DFT results

[DFT (r2SCAN)] Gd2W4O15 (P21/c), Sc interstitial (Sc_i): volume that one added Sc atom takes up = 19.2 Å³, change of the cell's net moment with one Sc atom added = 1 μB